{"compound": "SrMgZn", "space_group": "P4/nmm", "system": "(001) surface, 8.0 Å film", "method": "r²SCAN", "remark": "doubtful", "density of states within about 0.2 eV of the Fermi level [states/eV per atom]": 0.794}
{"compound": "SrSO2", "space_group": "#41", "method": "SevenNet-0 (machine-learned potential)", "remark": "doubtful: the cell and its end members may not have kept one structure", "energy of mixing from SrS3 and SrO3 in the Aea2 structure [meV/atom]": -560.8}
{"compound": "Ta5Mo", "space_group": "#123", "system": "(110) surface, t_film = 4.6 Å", "method": "PBEsol", "work function [eV]": 4.67}
{"compound": "ordered W0.5Mo0.5Se2", "space_group": "#187", "system": "Nb incorporated on the W sublattice, substitution level 1/4", "method": "r²SCAN", "calculated gap between filled and empty levels [eV]": 0.000}